Calculated properties

| compound | space group | case | method | remark | result |
|---|---|---|---|---|---|
| clean Si(001)-2×1 | - | reaction Si3H8(g) → Si3H7* + H* (dissociative adsorption) at facing atoms of two dimer rows (bare Si and bare Si), 2.36 nm² cell | r2SCAN+rVV10 | this method missed its lab check on barriers; no saddle was found; the barrier from the intact adsorbed state is unknown | activation barrier (from the start of the path) 0.00 eV |
| α-alumina | No. 167 | Co_{Al}, net magnetization 3 μB (q = -1), 2 μB (q = -2) | HISS + one-dimensional multiphonon theory with HSE06 coupling | such values missed their lab check badly, and real capture can be far faster | direct multiphonon capture cross-section at 300 K (electron capture at charge -1) 6.1e-19 cm² |
| CoSi deposited by thermal ALD on Co/Si-terminated CoSi(100), Co(iPr-amd)2 then Si3H8 | - | doses: 10 Pa for 2 s then 100 Pa for 10 s, with 5 s purges, iPr-amd: N,N'-diisopropylacetamidinate | a mean-field microkinetic model on r2SCAN+rVV10//rev-vdW-DF2 (worse than guessing on published processes) | this model missed its lab check; growth from the precursor alone may be false; the precursor already loosens a ligand as it lands; the model has no sink for the precursor's carbon, so any that stays limits growth; the precursor may be bound too weakly, as this method favours another spin; the slab's lower magnetic state isn't used; no growth of CoSi, with solid SiC favoured; that may be false, as this functional puts deposition too far uphill | net Co growth per cycle (300 °C) 0.00 atoms/nm²; net Si growth per cycle (300 °C) 0.00 atoms/nm²; net Co growth per cycle (400 °C) 0.00 atoms/nm²; net Si growth per cycle (400 °C) 0.00 atoms/nm² |
| ordered Mg0.25Zn0.75Se | No. 215 | Pd_{i}, ordered phase of the alloy | r2SCAN with HSE06 band edges | a lower state may be missing; less sure for a partly filled d or f shell; a charge may not be stable; the host's gap may be too narrow | transition level above valence band (+2/+1) 0.21 eV; transition level below conduction band (+2/+1) 2.42 eV |
| product complex of the gas-phase silylation Co(acac)2 + Si2H6 → Co(SiH3)(acac) + SiH3OC(CH3)(CHC(CH3)(O)) | - | quartet; acac: acetylacetonate | ωB97M-V//ωB97X-D3(BJ) | not checked against measurements | enthalpy at 298 K relative to the separated reactants 36.1 kJ/mol |
| metal–ferroelectric–metal stack (Pca2_1 Hf0.5Zr0.5O2 (001) film, ZrN (001) electrodes, short-circuited) | - | 8 cation planes thick, ordered alloy, rock-salt ZrN strained to fit the film, abrupt single-domain model, polarization counted from cubic fluorite, polarized from bottom to top, with one O moved from the film's outermost layer into the electrode at the top interface, one per 53 Å², neutral cell | LDA on r2SCAN+rVV10 geometries | the same calculation in r2SCAN+rVV10 missed its lab check | energy to move that O into the electrode 3.14 eV |
| H2(ads) → 2 H(ads) on Ir(211) with 9.1 preadsorbed O atoms per nm² | - | in-plane cell area 1.09 nm² | RPBE//rev-vdW-DF2 | not checked against measurements; a pose with a barely broken bond is lower; an adsorbed state may be short-lived; the layer rearranges into a lower form than its reference; the layer has a lower arrangement that the search missed; the search may have missed a lower arrangement of the layer | reaction energy (each species adsorbed separately) -0.49 eV |
| crystalline SiGe (F-43m) containing 6.25 O_Ge impurities per hundred Ge sites (1.5×10²¹ cm⁻³) | - | ordered alloy, periodic array of neutral dopants, at the undoped r2SCAN lattice, site symmetry mm2, no spin-orbit coupling | HSE06 on r2SCAN geometries | not checked against measurements; the host is distorted throughout the cell | energy of the conduction valley at L relative to the band edge (undoped host) 0.426 eV |
| Mo(110) (clean surface) | - | N atom (bonded to 2 H and C, and to Mo of the surface) of intact adsorbed tBuNH2, surface concentration Γ = 0.89 nm⁻² | RPBE ΔSCF on r2SCAN+rVV10 geometries | its lab check passed, but had no case like this | core-level N 1s binding energy (from the Fermi level, calibrated to one measured line) 399.73 eV |
| bare Ta(110) | - | C atom (in C2H5Zn; bonded to 3 H and C) of reacted ZnEt2 (split into C2H5Zn (on Ta) and C2H5 (on Ta)), coverage 0.81 per nm² | r2SCAN on r2SCAN+rVV10 geometries | other products may be lower | Bader charge of C (ground state) -0.03 e |
| amorphous mixed oxide of indium, gallium and zinc in the atomic proportions 1:1:2 | - | In atom (with a share of the trapped electrons; neighbours O at 2.22, 2.26 and 2.29 Å; H at 2.09 Å; nearest metal Zn at 2.74 Å; 2.09 Å from the defect) at an O vacancy holding one H (charge -1; as H on metal; the missing O was bonded to 1 In, 1 Ga and 1 Zn; nearest metals Ga at 1.7 Å, In at 2.2 Å, Zn at 2.4 Å, Zn at 3.1 Å and Zn at 3.2 Å) | HSE06 on r2SCAN geometries | such values missed their lab check, which had only other elements; a learned potential made the glass; it may ionize in a larger cell; metals trap two of the electrons, and in HSE06 such forms are almost never as stable as charge +1; the sign means little, as η is near 1 | quadrupole coupling C_Q of ¹¹⁵In -226 MHz; field-gradient asymmetry η 0.91 |
| amorphous In-Ga-Zn oxide (In:Ga:Zn = 2:1:1) | - | H atom (neighbours Ga at 1.63 Å (which has 4 O), Zn at 1.91 Å (4 O); nearest O at 2.35 and 2.44 Å) at an O vacancy with one H 3.2 Å away (charge 0; as H on metal; the missing O was bonded to 2 Ga and 1 Zn; the metals nearest to the vacant site are Ga at 1.8 Å, In at 1.9 Å, Zn at 1.9 Å, Ga at 3.2 Å and Ga at 3.3 Å) | LAK on r2SCAN geometries | not checked against measurements; a learned potential made the glass; this form is never the stable one in HSE06 | isotropic ¹H hyperfine coupling 5.4 MHz; principal ¹H hyperfine value (smallest in size) 4.0 MHz; principal ¹H hyperfine value (middle in size) 4.6 MHz; principal ¹H hyperfine value (largest in size) 7.6 MHz |
| fluorinated monoclinic HfO2(-111) surface at a F coverage of 18.3 nm⁻² | - | reaction Hf* + 4 F* + 2 PMe3(g) → Hf vacancy + HfF4(PMe3)2(g) at a top Hf atom (originally bonded to 6 F; already out on the surface, 6.3 Å from its lattice site), rebuilt surface, 1.31 nm² simulation cell | r2SCAN+rVV10 | not checked against measurements; the surface has many rebuilt forms, and lower ones may exist; the surface is metastable, as it has a lower form | overall reaction energy per atom removed 0.82 eV |
| ZrCl3 on Al-terminated ZrAl3(110) with the ZrAl₃-type (D0₂₃) structure | - | - | optB88-vdW//rev-vdW-DF2 | the same calculation in rev-vdW-DF2 missed its lab check on binding energies | harmonic free energy of adsorption at 10 Pa (200 °C) -1.52 eV; harmonic free energy of adsorption at 10 Pa (300 °C) -1.25 eV; harmonic free energy of adsorption at 10 Pa (400 °C) -0.97 eV |
| third intermediate in the aqueous cleavage of the Si-O bond of SiF3-OSi(OH)3 (a cluster model of SiO2) by acid hydrolysis with H3O⁺ | - | 2 further explicit waters, etchant at 1 mol/L, associative path; at this point: adduct | B3LYP-D4/C-PCM | - | Si-O distance (bond to the leaving group) 1.832 Å |
| aqueous reaction of HCl with NbO(OH)2-NHNbO(OH)2 (a model cluster for the oxidised surface of niobium nitride) that breaks the Nb–N bond | - | 3 additional explicit water molecules, 1 M preassociated etchant, incoming ligand binds to the metal first | B3LYP-D4/C-PCM | this method missed its lab check; the metal has fewer neighbors than in many solids, so may react far more easily than its film; the metal may hold too few waters; ωB97M-V's barriers on metals are below measured ones; forms with a further bridge, which can be much lower, were left out | Gibbs energy rise at 25 °C (between the two points that set ωB97M-V's barrier) 29.9 kJ/mol |